DFT-r2SCAN predicts that NiPtS₂ in Pmmm, orthorhombic has a net spin moment of 0.00 μB/atom.

DFT-r2SCAN predicts that Y₂IO₆Cl in P2₁2₁2, orthorhombic has a net spin moment of 0.00 μB/atom.

DFT-r2SCAN predicts that LuZnSn in P6₃/mmc, hexagonal has a net spin moment of 0.00 μB/atom.

DFT-r2SCAN predicts that HfTi2Sb in P42/mmc (remark: the magnetic order is undecided) has a net spin moment of 0.57 μB/atom.